First-principles data

ωB97M-V//ωB97X-D3(BJ) run on gas-phase reaction Zr(N(CH3)2)4 + cyclo[OSiH2OSiH2] → Zr(OSiH2OSiH2N(CH3)2)(N(CH3)2)3, second reactant: a molecular model of a siloxane ring of two Si; surface modeled: silica finished: Eckart tunneling coefficient of the highest-lying transition state at 100 °C = 1, Eckart tunneling coefficient of the highest-lying transition state at 200 °C = 1, Eckart tunneling coefficient of the highest-lying transition state at 300 °C = 1, Eckart tunneling coefficient of the highest-lying transition state at 400 °C = 1